DFT results

| formula | space group | system | method | E<sub>vac</sub> − E<sub>VBM</sub> [eV] |
|---|---|---|---|---|
| cadmium sulfide (CdS) | - | (110)-oriented slab, ~10 Å thick, outermost S replaced by Te | PBE | 4.88 |
| ordered Ga<sub>0.4</sub>Al<sub>0.6</sub>Sb(100) surface | C2, no. 5 | 14.6 Å thick | PW91 | 4.43 |
| Zn<sub>2</sub>HgSeTe<sub>2</sub>(100) surface | Imm2, no. 44 | 8.6 Å thick | HSE06@PBE | 5.69 |
| Al2PAs | R3m | (11-20) surface, 7.9 Å film | r2SCAN | 5.84 |